Simulation summary

We ran r2SCAN+rVV10 on monoclinic (P21/c) ZrO2 (clamped to the polar phase's (001) plane at +1% biaxial strain, in its own lowest orientation) (remark: not checked against measurements) and found that its minimum pseudocubic lattice parameter is 5.111 angstrom, its second-longest pseudocubic lattice parameter is 5.239 angstrom and its longest edge of the pseudocubic cell is 5.323 angstrom.
When an isolated neutral Cu–Kr atom pair (most stable electronic state found, E = 0 for the dissociated atoms) is calculated with scalar-relativistic ωB97M-V (remark: not checked against measurements), the interatomic potential at 2 Å is 1.291 eV, the interatomic potential at 2.2 Å is 0.556 eV, the interatomic potential at 2.4 Å is 0.253 eV and the interatomic potential at 2.6 Å is 0.118 eV.
When the dissociation of adsorbed SiF4 into adsorbed SiF3 and F on Si-precovered Ir(211) (16.4 Si atoms per nm²) (surface cell area 1.09 nm²) is calculated with harmonic transition-state theory on r2SCAN+rVV10//rev-vdW-DF2 (remark: the same calculation in rev-vdW-DF2 missed its lab check on clean surfaces' barriers; the surface itself rearranges; the layer rearranges into a lower form than its reference; the layer is metastable), the log₁₀ of the forward rate constant kf (s⁻¹) at 200 °C is 1.5, the log₁₀ of the forward rate constant kf (s⁻¹) at 300 °C is 3.3, the log₁₀ of the forward rate constant kf (s⁻¹) at 400 °C is 4.5 and the log10 of the site-normalized backward rate constant in s⁻¹ at unit coverages, 300 °C is -3.4.
When the (0001) I1 intrinsic stacking fault in CdS [P63mc] is calculated with LDA on r2SCAN geometries (remark: not checked against measurements), the fault energy per unit area is 2.2 mJ/m².
When (cyclopentadienyl)tris(dimethylamido)hafnium adsorbed on a full inhibitor layer of HCOOH (bound by HCOOH + OH* → CHO2* + H2O; 4.1 per nm²), less one molecule per cell, on amorphous SiO2 with 4.1 OH per nm² (1.45 nm² cell) is calculated with r2SCAN+rVV10 (remark: one patch of a glass that a learned potential made; the slab has a lower form), the shortest distance from the molecule's N to an inhibitor's H is 2.48 angstrom, the elevation of the precursor's Hf above the highest non-hydrogen atom of the undisturbed layer is 0.5 angstrom and the total Bader charge of the adsorbed molecule is 0.07 e.
We ran HSE06 on r2SCAN geometries on an O atom (bonded to 1 In, 1 Ga and 1 Zn; 3.76 Å from the defect) at interstitial H (charge -1; as a hydroxyl; nearest metals Zn at 2.5 Å, Ga at 2.7 Å, Zn at 2.7 Å, In at 2.8 Å and Zn at 2.8 Å) in amorphous InGaZnO4 (remark: such values missed their lab check; a learned potential made the glass; metals trap two of the electrons, and in HSE06 such forms are almost never as stable as charge +1; includes a lasting rearrangement of the glass) and found that its C_Q(¹⁷O) is 5.94 MHz.
When a S-for-F substitution in alpha-CaF2 is calculated with r2SCAN with HSE06 band edges (remark: an unsure finite-size correction; a charge may not be stable; the host's gap may be too narrow; this method missed its lab check), the (3+/2+) thermodynamic transition level above the valence band edge is 2.44 eV and the (3+/2+) thermodynamic transition level below the conduction band edge is 7.01 eV.
We ran rev-vdW-DF2 on SiHN(CH3)2 adsorbed on Si-terminated NbSi2(10-12) and found that its adsorbate net charge from Bader charge analysis is -0.55 e, its ΔWF on adsorption, 1.53 nm² per adsorbate is -0.57 eV and its highest unscaled harmonic adsorbate frequency ω_max is 3030 cm-1.
When Si_db + Cl (site back-bonded to three Si) near the interface of a HfO2 film on a Si(001) substrate (d = 0.7 Å into Si, interface 2: lower Si(001)/HfO2) is calculated with r2SCAN (remark: one site in one model; the site was built around H, so may be tight; a lower structure may be missing; the passivant also bonds to other atoms; not checked against measurements), the ΔE_pass (molecular Cl2 reference, EF at Si midgap, negative if exothermic) is -2.42 eV and the reaction energy ΔE of defect + HCl → passivated defect + 1/2 H2 (Fermi level at Si midgap, negative when exothermic) is -1.45 eV.
When gaseous InMe3(thf) (name: trimethyl(tetrahydrofuran)indium) is calculated with PBE0-D3(BJ)//ωB97X-D3(BJ) (remark: not checked against measurements), the vertical IE is 8.17 eV and the IE_ad is 7.13 eV.
When the gas-phase abstraction pathway from AlH(CH3)2 + NH2 to AlH(CH2)(CH3) + NH3 is calculated with r2SCAN-D4//ωB97X-D3(BJ), the H(products) − H(reactants) at 298 K is -36.1 kJ mol⁻¹.
We ran transition-state theory on rev-vdW-DF2//r2SCAN+rVV10 on the reaction Si2H6(g) + H* → SiH3* + SiH4(g) (exchange with a surface group; the molecule's Si atom gives one of its own H atoms to the leaving group, and takes the surface's) at a surface Si atom on H-terminated Si(001)-(2×1) under −1.5% in-plane strain (2.29 nm² surface cell) (remark: not checked against measurements) and found that its log k (base 10, s⁻¹) referenced to the adsorbed state, T = 800 °C is 4.7.
We ran r2SCAN on an O atom (bonded to 3 In and 1 Zn; 3.79 Å from the defect) at interstitial H (charge +1; as a hydroxyl; nearest metals Zn at 2.3 Å, In at 2.7 Å, Zn at 2.7 Å, Zn at 2.8 Å and In at 2.8 Å) in amorphous ternary oxide containing indium and zinc in a mole ratio of 1 to 3 (remark: such values missed their lab check; a learned potential made the glass) and found that its C_Q(¹⁷O) is 4.26 MHz and its quadrupolar asymmetry parameter ηQ is 0.65.
When the O self-interstitial in monoclinic Ga2O3 (charge +1, spin 1/2, about C1 symmetry, nucleus: O with 1 O at 1.31 Å and 2 Ga at 2.05 to 2.06 Å, part of the defect, 1.31 Å from the atom with the most spin) is calculated with PBEsol on HSE06 geometries, the isotropic hyperfine interaction with the oxygen-17 nucleus is -20.7 MHz, the ¹⁷O dipolar hyperfine coupling T (A∥ = a_iso + 2T) is -66.7 MHz, the oxygen-17 quadrupole coupling constant (QCC) is -12.6 MHz and the net spin within the atom's Voronoi cell is 0.379 electrons.
When a Sn-for-Al substitution in sapphire (Al2O3) (charge 0, spin 1/2, about C3 symmetry, nucleus: O with 3 Al at 1.85 to 1.97 Å and 1 Sn at 2.21 Å, 2.21 Å from the atom with the most spin, mean of 3 alike) is calculated with DD-PBE0 on HSE06 geometries (remark: this charge is never the stable one), the isotropic hyperfine interaction with the oxygen-17 nucleus is -31.1 MHz, the ¹⁷O dipolar hyperfine coupling T (A∥ = a_iso + 2T) is -5.37 MHz, the oxygen-17 quadrupole coupling constant (QCC) is 2.27 MHz and the net spin within the atom's Voronoi cell is 0.033 electrons.
When dissociation of adsorbed AlH3F into AlH3* and F* on Al-terminated RuAl(100) is calculated with rev-vdW-DF2, the aluminum-fluorine distance in the activated complex (bond being broken) is 3.31 angstrom, the transition-state imaginary-mode wavenumber with immobile slab atoms, sign dropped is 89 cm-1, the total net Bader charge of the adsorbed species in the TS geometry is -1.31 e and the ZPE correction to Ea,fwd is -0.05 eV.
When MoO2Br2 adsorbed on Mo(110) precovered with 5.3 Br per nm² (1.12 nm² cell) is calculated with r2SCAN+rVV10//rev-vdW-DF2 (remark: the same calculation in rev-vdW-DF2 missed its lab check on clean surfaces; the layer rearranges into a higher form than its reference, and a lower one may exist), the adsorption energy (negative values indicate binding) is -4.13 eV.
When a single aluminum atom adsorbed on the Al-terminated (111) facet of Al2Lu in the C15 structure (without reconstruction, thermodynamically most stable termination) is calculated with PBEsol (remark: the same calculation in r2SCAN missed its lab check on pure metals' adatoms), the energy barrier to migration is 0.80 eV and the activation energy for diffusion (formation + migration), stoichiometric crystal at 300 °C is 1.71 eV.
We ran RPBE on r2SCAN+rVV10 geometries on one Mo atom on free-standing monolayer 1T-TiS2 with one S vacancy in the upper face (remark: the same calculation in r2SCAN+rVV10 missed its lab check) and found that its adsorption energy at the most stable site, relative to the isolated atom (positive = bound) is 3.95 eV, its ETS − E_free atom for penetration through the sheet is -2.36 eV, its most favorable site energy, adatom on the perfect sheet as reference is 0.03 eV and its transition-state energy of through-layer migration, adatom on the pristine layer as reference is 1.62 eV.
We ran PBEsol on Mg/Hf co-substituted wurtzite AlN with cation-site fractions of 8.33% Mg and 8.33% Hf ((0001) film, εxx = εyy = -1%, single SQS cell (Al40Mg4Hf4N48)) (remark: not checked against measurements) and found that its c-axis longitudinal acoustic velocity with piezoelectric stiffening is 9.07 km s⁻¹.
When migration of the N interstitial in Al3Sc [Pm-3m] (NH3 and H2 partial pressures of 1 bar each, dilute-solution approximation, compound formation neglected) is calculated with r2SCAN + harmonic transition-state theory (remark: not checked against measurements; beyond the dilute limit, so only a formal value), the log₁₀[Φ/(atoms m⁻¹ s⁻¹)] at 100 °C is 8.9, the log₁₀[Φ/(atoms m⁻¹ s⁻¹)] at 400 °C is 15.5 and the log₁₀[Φ/(atoms m⁻¹ s⁻¹)] at 800 °C is 18.7.
We ran optB88-vdW//rev-vdW-DF2 on the reaction Ni(EtCp)* + O* → Ni* + cyclo[C(CH2CH3)(O)CHCHCHCH]* on Ni(111) (remark: this method puts whole depositions too far uphill) and found that its reaction energy for separately adsorbed reactants and products is 1.34 eV.
We ran ωB97M-V//r2SCAN+rVV10 on the etch reaction ZnF2(s) + CO(g) → ZnF2(CO)(g) of ZnF2 bulk [P42/mnm] (remark: only r2SCAN+rVV10 has a lab check's verdict) and found that its net reaction energy per atom removed is 2.51 eV.
When yttrium- and fluorine-doped tetragonal HfO2 (space group P42/nmc) with Y on 12.5% of the cation sites and F on 6.25% of the anion sites (0 GPa, Hf28Y4O60F4 quasirandom supercell, single configuration) is calculated with PBEsol (remark: not checked against measurements; the tetragonal cell is distorted, and is tetragonal only on average), the minimum pseudocubic lattice parameter is 5.094 angstrom, the second-longest pseudocubic lattice parameter is 5.098 angstrom and the longest edge of the pseudocubic cell is 5.211 angstrom.
When the gas-phase reaction GaH2(OiPr) → GaH2(OH) + propene is calculated with transition-state theory on PBE0-D3(BJ) (remark: not checked against measurements), the log10 of the high-pressure-limit rate constant in s⁻¹ at 200 °C is -14.1, the log10 of the high-pressure-limit rate constant in s⁻¹ at 300 °C is -9.2 and the log10 of the high-pressure-limit rate constant in s⁻¹ at 400 °C is -5.7.
We ran scalar-relativistic CCSD(T) on an isolated neutral Sc–Nb atom pair (lowest electronic state found, classical scattering, repulsive part of the potential, vs. center-of-mass energy) (remark: not checked against measurements) and found that its momentum transfer cross-section σmt at a collision energy of 100 eV is 3.92 Å², its momentum transfer cross-section σmt at a collision energy of 300 eV is 2.44 Å² and its momentum transfer cross-section σmt at a collision energy of 1000 eV is 1.31 Å².
We ran r2SCAN+rVV10 on one Zn atom on free-standing monolayer GaSe with one Se vacancy in the upper face (at the transition state for passing through) and found that its E_def(sheet) is 1.85 eV.
When a Fe-for-In substitution in cubic In2O3 (charge +2, spin 3/2, on the In site with 6 O at a mean 2.18 Å, about S6 symmetry, nucleus: O with 4 In at 2.10 to 2.27 Å, 4.04 Å from the atom with the most spin, mean of 6 alike) is calculated with r2SCAN on HSE06 geometries (remark: in a test radical the isotropic part was over 25% off the all-electron value), the isotropic hyperfine interaction with the oxygen-17 nucleus is -1.64 MHz and the ¹⁷O dipolar hyperfine coupling T (A∥ = a_iso + 2T) is -0.64 MHz.
When a Si DB backed by three Si atoms near the Si(001)/HfSiO4 interface (0.7 Å inside the Si from interface 1, where its top (001) surface meets HfSiO4) is calculated with r2SCAN (remark: one site in one model; one charge is only metastable; the same calculation in HSE06 failed its lab check), the thermodynamic transition level ε(+1/0) relative to the Si valence band maximum is -0.16 eV.
When Al-doped rutile TiO2 with 2 Al replacing Ti and 1 O vacancy per 8 formula units (RuO2-clamped (110) epitaxial film, most stable arrangement identified, space group Cm) is calculated with r2SCAN+rVV10 (remark: not checked against measurements), the O weight at the valence band maximum (VBM) is 0.98, the Ti weight at the conduction band minimum (CBM) is 0.91 and the O weight at the conduction band minimum (CBM) is 0.09.
When a single Mg impurity atom in fluorosilicate glass (FSG) (SiOF) with 7% F (in charge state +2, mean value across supercells) is calculated with PBEsol on r2SCAN geometries (remark: not checked against measurements; the glass is a bond-switching model), the Em for migration 10 Å away from the lowest-energy site is 1.13 eV.
When methoxo(methyl)bis(methylcyclopentadienyl)hafnium adsorbed on a full inhibitor layer of trimethoxy(propyl)silane (bound by Si(nPr)(OMe)3 → SiC6H15O3* + ½ H2; 1.9 per nm²) on bare Ru(0001) (1.57 nm² cell, gas at 10 Pa) is calculated with transition-state theory on r2SCAN+rVV10 (remark: not checked against measurements; with estimated vibrations), the log₁₀ of the equilibrium fractional surface coverage of the undissociated molecule at 250 °C, reactions excluded is -8.0.